Formula, Symmetry, System, Functional, Result
Cu3ZrO4, P1, -, r2SCAN, heat of formation -1.73 eV/atom
Y2ZnRuO6, P21/c, -, "PET-OMat, harmonic, on a structure that the potential relaxed and DFT didn't", "frequency of the softest zone-centre optic mode with a machine-learning interatomic potential (negative when imaginary) 74 cm-1; highest zone-centre mode wavenumber from an ML force field neglecting LO/TO splitting 670 cm-1; lowest vibrational wavenumber among modes that double the unit cell (machine-learned force field, negative when imaginary) 40 cm-1; largest imaginary phonon frequency from a machine-learning potential (given as negative, 0 if none) 0 cm-1; upper limit of the phonon spectrum predicted by an ML potential 670 cm-1; first moment of the normalised phonon DOS from a machine-learned potential 314 cm-1"
CrSeBr, P-3m1, -, r2SCAN+rVV10, compression modulus 32 GPa
hexagonal Hf3SiC2, P63/mmc, (0001) surface, r2SCAN, γ_surf 2.45 J/m^2